{"formula": "molybdenum phosphide", "sg": "P6_3/mmc", "case": "+1% biaxial strain in the (0001) plane", "xc": "r2SCAN", "lattice constant a [Å]": 3.262, "unit-cell parameter c [Å]": 6.359, "D_calc [g/cm³]": 7.192, "mean nearest-neighbour (NN) spacing [Å]": 2.465, "shortest Mo–neighbor distance in the first coordination shell [Å]": 2.465, "largest Mo–ligand distance in the first coordination shell [Å]": 2.465, "experiment": "unstrained MoP (hexagonal, P-6m2): density = 7.34 g/cm³ (298 K)"}
{"formula": "IrTa2", "sg": "I4/mmm", "case": "+1% uniaxial strain along [001]", "xc": "MN12-L", "density of states within about 0.2 eV of the Fermi energy [states/eV per atom]": 0.915, "average electron speed at the Fermi level [10⁵ m/s]": 3.903}
{"formula": "WMoIrRh", "sg": "Pmmm", "xc": "PBEsol", "density of states within about 0.2 eV of the Fermi energy [states/eV per atom]": 0.461, "average electron speed at the Fermi level [10⁵ m/s]": 7.184, "G_H [GPa]": 184.6, "aggregate Young's modulus Y (VRH) [GPa]": 467.2, "ν_H": 0.265, "polycrystalline longitudinal sound velocity [km/s]": 5.922}
{"formula": "Nb9V", "sg": "P4/mmm", "xc": "MACE-MPA-0 (machine-learned potential)", "V/N [Å3/atom]": 17.8}